Compound & Space group & System & Functional & Remark & Result \\
\hline
EuSnP$_{2}$O$_{8}$ & #12 & - & r2SCAN meta-GGA & - & formation energy -2.5 eV/atom \\
Ru$_{2}$CrScC & #123 & - & r2SCAN meta-GGA & - & nearest neighbours (Cr–C) 1.98 Å; nearest neighbours (Ru–C) 2.05 Å; nearest neighbours (Sc–Ru) 2.85 Å \\
Cu$_{2}$YLa & #38 & - & r2SCAN meta-GGA & - & wavelength (dip in reflectance) 400 nm; reflectance (dip in reflectance) 38 % \\
C$_{7}$H$_{10}$ClN & #29 & - & r2SCAN+rVV10 & - & formation energy -0.2 eV/atom \\
Ca$_{5}$NaO$_{6}$ & #12 & - & r2SCAN meta-GGA & - & field gradient Vzz (Na) 0.08 ×10²¹ V/m²; field gradient's asymmetry (Na) 0.38; quadrupole coupling size (Na) 0.211 MHz; highest NQR line (Na) 0.108 MHz \\
SnCuLaS$_{3}$ & #62 & - & r2SCAN with spin–orbit coupling & - & valence spin splitting 0.00 meV; valence spin splitting coefficient α 0.00 eV Å; conduction spin splitting 0.00 meV; conduction spin splitting coefficient α 0.00 eV Å \\
KCaSiO$_{4}$H & #4 & - & r2SCAN meta-GGA & - & mean electron effective mass 0.52 m_e \\
Sn$_{2}$GeS$_{4}$ & #11 & - & r2SCAN+rVV10 & - & mean Bader basin volume (Sn) 24.5 Å³; mean Bader basin volume (Ge) 12.0 Å³; mean Bader basin volume (S) 27.8 Å³ \\
Ga$_{2}$Ni$_{2}$Mg & #127 & - & r2SCAN meta-GGA & - & states at the Fermi level per eV per atom of its element (Ni 3d) 0.32; states at the Fermi level per eV per atom of its element (Ga 4s) 0.041; states at the Fermi level per eV per atom of its element (Ga 4p) 0.23 \\
La4PtPSe2 & P2/m & - & r2SCAN+rVV10 & - & permittivity at 633 nm (ε1) 3.4; permittivity at 633 nm (ε2) 3.3 \\
Ca2LaAg6 & P6/mmm & - & r2SCAN meta-GGA & - & formation energy -0.3 eV/atom \\
Ti$_{2}$Sc$_{4}$Si$_{3}$N$_{3}$ & #15 & - & HSE06 hybrid DFT & - & calculated band gap 0.0 eV \\
Zr2RhSi & Pmc21 & - & r2SCAN meta-GGA & - & plasma frequency 2.76 eV; rms Fermi velocity 2.59 ×10⁵ m/s; resistivity times mean free path 19.0 ×10⁻¹⁶ Ω m²; lowest plasma frequency 1.95 eV; highest plasma frequency 3.38 eV; resistivity times mean free path along best axis 14.4 ×10⁻¹⁶ Ω m² \\
YLa$_{5}$N$_{5}$ & #12 & - & r2SCAN meta-GGA & - & shear modulus 64.6 GPa; Young's modulus 161 GPa; Poisson ratio 0.24; density 6.66 g/cm³; hydrostatic bulk modulus 105 GPa; universal anisotropy index 0.01 \\
SnY$_{5}$ & #65 & - & r2SCAN meta-GGA & - & formation energy -0.3 eV/atom \\
PtLi$_{4}$ & #87 & - & r2SCAN meta-GGA & - & mean Bader charge (Li) 0.84 e; mean Bader charge (Pt) -3.36 e \\
Co$_{3}$Si & #225 & - & r2SCAN meta-GGA & metallic, and in good metals electrons carry most of the heat & bulk over shear modulus 2.21; longitudinal sound speed 6.72 km/s; transverse sound speed 3.57 km/s; mean sound speed 3.99 km/s; Debye temperature 540 K; minimum lattice thermal conductivity 1.6 W/(m K) \\
Pd$_{2}$Ni$_{2}$TiZr$_{2}$As$_{4}$ & #6 & - & r2SCAN meta-GGA & - & electrons per atom (filled shells, Pd 4d) 9.1; band centre from the Fermi level (filled shells, Pd 4d) -4.05 eV; electrons per atom (filled shells, As 4s) 1.6; band centre from the Fermi level (filled shells, As 4s) -12.15 eV; electrons per atom (filled shells, As 4p) 3.8; band centre from the Fermi level (filled shells, As 4p) -4.28 eV \\
Mg6Ag5In & Immm & - & r2SCAN meta-GGA & - & nearest neighbours (Mg–Ag) 2.83 Å; nearest neighbours (Mg–In) 2.95 Å \\
BiMnNa & #129 & - & HSE06 hybrid DFT & - & calculated band gap 1.1 eV \\
monoclinic CeH2Cl6 & C2/c, no. 15 & - & r2SCAN+rVV10 & - & electron density of states mass 46 m_e; effective density of conduction states at 300 K 7.9e+21 per cm³; distance to the next conduction band 0.00 eV; hole mass 8.4 m_e; hole density of states mass 9.7 m_e; effective density of valence states at 300 K 7.6e+20 per cm³ \\
AuNb$_{2}$ & #69 & - & r2SCAN meta-GGA & - & mean Bader charge (Nb) 0.44 e; mean Bader charge (Au) -0.88 e \\
LiYAsH & P4/nmm & - & r2SCAN meta-GGA & - & field gradient Vzz (Li) -0.063 ×10²¹ V/m²; field gradient's asymmetry (Li) 0.00; quadrupole coupling size (Li) 0.061 MHz; highest NQR line (Li) 0.031 MHz; field gradient Vzz (Y) 5.73 ×10²¹ V/m²; field gradient's asymmetry (Y) 0.00 \\
Au$_{2}$AgMg$_{3}$YGd$_{2}$ & #38 & Mössbauer signal from 155Gd nuclei & r2SCAN meta-GGA & - & isomer shift against a source in SmPd3 (Gd) 0.29 mm/s; quadrupole coupling (Gd) 2.98 mm/s; field gradient Vzz (Gd) 6.78 ×10²¹ V/m²; field gradient's asymmetry (Gd) 0.34 \\
Ni$_{15}$Mn$_{4}$Hf & #123 & - & r2SCAN meta-GGA & - & site moments (Hf) -0.08 μB \\
LaAu2In2 & I4/mmm & - & r2SCAN meta-GGA & metallic, and in good metals electrons carry most of the heat & electronic thermal conductivity by Wiedemann Franz at 300 K (PBEsol) 34 W/(m K); bulk over shear modulus 3.57; longitudinal sound speed 3.38 km/s; transverse sound speed 1.53 km/s; mean sound speed 1.72 km/s; Debye temperature 178 K; minimum lattice thermal conductivity 0.43 W/(m K) \\
IrK$_{2}$RbO$_{2}$ & #58 & - & r2SCAN meta-GGA & - & formation energy -1.0 eV/atom \\
Eu4As2O & I4/mmm & - & r2SCAN+rVV10 & - & nearest neighbours (Eu–O) 2.36 Å; nearest neighbours (Eu–As) 3.04 Å \\
Pt$_{5}$GeSb & #123 & - & r2SCAN meta-GGA & - & permittivity at 633 nm (ε1) 6.0; permittivity at 633 nm (ε2) 35 \\
Sb$_{2}$TeSe$_{2}$ & #160 & - & GW (G0W0@r2SCAN) & - & calculated least direct gap 0.61 eV; quasiparticle weight at valence top 0.76; quasiparticle weight at conduction bottom 0.77; calculated band gap with spin-orbit coupling 0.28 eV; calculated least direct gap with spin-orbit coupling 0.28 eV \\
BiY$_{4}$S$_{2}$ & #63 & - & r2SCAN+rVV10 & - & elastic constant (C44) 33.5 GPa; elastic constant (C55) 45.6 GPa; elastic constant (C66) 68.0 GPa \\
Pd4Cu3Ag2 & C2/m & - & r2SCAN meta-GGA & - & states at the Fermi level 0.42 per eV per atom \\